Computed values

## Q³ α-cristobalite SiO2(101) surface (4.9 SiOH nm⁻²), loss peak (mostly the antisymmetric deformation of CH3 bonded to Si) in the infrared difference spectrum (after less before, reacting groups only, field normal to the surface, 20 cm-1 line width) of the step O-SiMe3* + MoO2Cl2 → O-MoO2Cl* + SiMe3Cl (earlier: SiMe3(NMe2) binds at O-H and loses NMe2 as HNMe2), cell covering 1.6 square nanometres
r²SCAN+rVV10 results
remark: such values missed their lab check in r2SCAN+rVV10; the product may have lower forms
harmonic frequency ω: 1464 cm^-1

## (10-10)-oriented β-Si3N4 with 4.5 NH2 and 4.5 NH surface species per nm², gain peak (mostly the N-H stretch of NH bonded to two Si) in the infrared difference spectrum (after less before, reacting groups only, field normal to the surface, 20 cm-1 line width) of the step N-H* + HfCl4 → N-HfCl3* + HCl, cell covering 1.3 square nanometres
r²SCAN+rVV10 results
remark: such values missed their lab check in r2SCAN+rVV10; the product may have lower forms
harmonic frequency ω: 3565 cm^-1

## bare Ge(001)-2×1, band of the antisymmetric B-H stretch of BH2 bonded to two Ge (one mode per cell) at the reacting site after the step BH3(g) → BH2* + H* (at the two atoms of one dimer (bare Ge and bare Ge)), cell covering 2.6 square nanometres
r²SCAN+rVV10 results
remark: other bonds also changed, which the equation doesn't show; the product may have lower forms
harmonic frequency ω: 2577 cm^-1
0→1 transition wavenumber (Morse oscillator estimate): 2472 cm^-1
harmonic wavenumber with deuterium substituted for hydrogen: 1927 cm^-1

## zinc-blende AlAs [F-43m], vacancy of As next to interstitial H, charge +2, C3v symmetry, local vibrational mode: the 3rd highest of 3, mostly of atoms other than the defect's H, in a phonon gap
HSE06 at r²SCAN's lattice results
remark: its lab check passed, but had no case like this
harmonic mode frequency ω (64-site supercell, Brillouin zone sampled at one point): 277 cm^-1